First-principles data

| Crystal | Symmetry | Method | Result |
|---|---|---|---|
| hexagonal Zr3AsTe3(12-31) surface | P63/m | GGA-PBEsol | surface energy γ 0.85 J/m^2 |
| monoclinic Ba2GeSi3O10 | P21 | r2SCAN+rVV10 | crystal density 4.05 g/cm3; ΔE vs. competing phases 23 meV per atom; cohesive energy per atom 6.19 eV per atom |